solid Zr(C9H15N2Si)4 (C9H15N2Si has SMILES Cc1cc[n-]c(=N[Si](C)(C)C)c1), molecular solid, P1̄, 4 f.u. per primitive cell; rev-vdW-DF2; ⟨Zr–N⟩ 2.303 Å; shortest intermolecular d(C···H) 2.69 Å; shortest intermolecular d(H···H) 2.15 Å; shortest intermolecular d(Si···H) 3.40 Å